DFT results

HSE06 predicts that the (110) BaInPd surface [P2₁3, cubic] (10.1 Å film) has a work function of 2.46 eV.